compound, system, functional, remark, Si 2p3/2 XPS binding energy referred to the vacuum level of the surface before adsorption and calibrated to a single measured peak [eV], ΔBE(Si 2p3/2) vs. the substrate peak [eV]
"dimerized Si(100) (2×1) with a monolayer of H, one on each dimer atom", "surface Si atom (bonded to 3 Si, and to Zr of the adsorbate; level with the adsorbate-free surface's top heavy atom) beside the adsorbed product of the step Si-H* + ZrCl4 → Si-ZrCl3* + HCl, at a coverage of 0.85/nm²", PBEsol ΔSCF on r2SCAN+rVV10 geometries, "its lab check passed, but had no case like this; the product may have lower forms", 103.80, -0.20
"dehydrated a-SiO2 (strained, exposed Si sites, 1.4 free OH nm⁻²)", "surface Si atom (bonded to 4 O, and to S of the adsorbate; 1.5 Å below the adsorbate-free surface's top heavy atom) beside intact adsorbed MeSH, at a coverage of 0.69/nm²", PBEsol ΔSCF on r2SCAN+rVV10 geometries, "its lab check passed, but had no case like this; one small patch, and a learned potential made the glass; the surface is metastable, as it has a lower form", 109.04, 0.47